Calculated properties

With AM05, we obtain for trigonal CdSiCS(11-20) surface (P3m1, no. 156) (6.7 Å film) (remark: doubtful: it includes the strain energy of another functional's geometry) a surface energy γ of 0.6 J/m².

With PET-OMat-S (machine-learned potential), we obtain for MnP-type platinum monogermanide(010) surface (5.5 Å film) a surface energy γ of 1.0 J/m².

Calculations on tetragonal TiV4Si3(101) surface (I4/mcm, no. 140) (10.6 Å film) with PBE yield a surface energy γ of 2.1 J/m².

Calculations on orthorhombic VW(010) surface (Cmmm, no. 65) (4.4 Å film) with PBEsol yield a surface energy γ of 3.2 J/m².

With SevenNet-0 (machine-learned potential), we obtain for tetragonal NiW(110) surface (P4/mmm, no. 123) (7.5 Å film) a surface energy γ of 2.8 J/m².

Experimentally, GaAs (zinc-blende, F-43m) has a surface energy of 0.86 J/m² ((110) face). Calculations on wurtzite gallium(III) arsenide(10-10) surface (P63mc, no. 186) (10.6 Å film) with SevenNet-l3i5 (machine-learned potential) yield a surface energy γ of 0.5 J/m².

With PBEsol, we obtain for orthorhombic PdNiGe2(100) surface (Pmn21, no. 31) (3.5 Å film) a surface energy γ of 1.3 J/m².

Calculations on hexagonal InAlO3(10-10) surface (P63/mmc, no. 194) (8.5 Å film) with PBEsol yield a surface energy γ of 1.1 J/m².

With PBEsol, we obtain for the (110) surface of chalcopyrite AgGaS2 (I-42d) (8.0 Å film) a surface energy γ of 0.4 J/m².

With SevenNet-l3i5+D3(BJ) (machine-learned potential), we obtain for rh-indium sesquioxide(0001) surface (9.7 Å film) a surface energy γ of 1.3 J/m².

Calculations on the (001) surface of rock-salt ScN (Fm-3m) (6.8 Å film) with PBE yield a surface energy γ of 1.2 J/m².

With PET-OMat-S (machine-learned potential), we obtain for the (11-20) surface of BaCa2Sb2 (P-3m1) (7.6 Å film) a surface energy γ of 0.6 J/m².

With r2SCAN, we obtain for the (11-20) surface of In3P2As (P3m1) (6.3 Å film) a surface energy γ of 0.7 J/m².

As measured, CaF2 (Fm-3m) has a surface energy of 0.45 J/m² (298 K). Calculations on fluorite calcium fluoride(311) surface (9.7 Å film) with LDA yield a surface energy γ of 1.2 J/m².

With PET-OMat-S (machine-learned potential), we obtain for monoclinic CoPd(100) surface (C2/m, no. 12) (17.4 Å film) a surface energy γ of 1.5 J/m².

Calculations on fcc calcium(110) surface (7.8 Å film) with PET-OMat-S (machine-learned potential) yield a surface energy γ of 0.5 J/m².